| Crystal | Symmetry | Case | Functional | Remark | V/N [Å^3/atom] |
|---|---|---|---|---|---|
| La4Ni3PtO10 | No. 2 | - | DFT (r2SCAN) | - | 13 |
| NiAs-type BaO | P63/mmc | at 16 GPa | DFT (r2SCAN) | - | 18 |
| CaRhH6 | No. 166 | - | DFT (r2SCAN) | - | 9 |
| KNaBeGeBr6 | No. 146 | - | PET-MAD-S 1.6+D3(BJ) (machine-learned potential) | - | 32 |
| Cr2Ru5Rh5 | No. 115 | - | DFT (PBEsol) | - | 13 |
| InMn2Rh3 | P4/mmm | -0.8% uniaxial strain along [001] | DFT (PBEsol) | - | 14 |
| Mg4SSe2Te | No. 39 | - | BLYP | - | 28 |
| Co2PdSiO4 | No. 42 | (001) biaxial strain, ε = +1.5% | MACE-MPA-0 (machine-learned potential) | - | 12 |
| Na2Sb2SeS3 | No. 6 | - | DFT (PBEsol) | - | 23 |
| Ca3Al2S5Se | R3 | - | SevenNet-l3i5 (machine-learned potential) | - | 27 |
| Cr5NiSe8 | No. 10 | - | DFT (PBEsol) | doubtful | 18 |
| CdAg3 | No. 221 | - | WC | - | 17 |
| PaRu2In | No. 225 | (001) biaxial strain, ε = +0.8% | DFT (PBEsol) | - | 18 |
| CoV | Pm-3m | +1% uniaxial strain along [110] | MEAM (force field) | - | 11 |
| TaRhCo2 | No. 123 | (100) biaxial strain, ε = -1% | PET-OMat-S (machine-learned potential) | - | 13 |
| Ta2Se3 | No. 11 | - | DFT (PBEsol) | - | 19 |